Q: What does r²SCAN give for interstitial H next to interstitial H in rhombohedral LaAlO3 in R-3c (charge 0, Ci symmetry, local vibrational mode: the highest of 5, mainly a stretch of H-H)?
A: The ν_anh(0→1) of the uncoupled mode is 3685 1/cm, the anharmonic first-overtone frequency is 7099 1/cm, the anharmonic v = 0 → 1 transition wavenumber on deuteration of both H sites is 2664 1/cm, the frequency ratio r = ω_H/ω_D including anharmonicity is 1.384 and the relative anharmonic shift from the harmonic wavenumber is -6.8 %.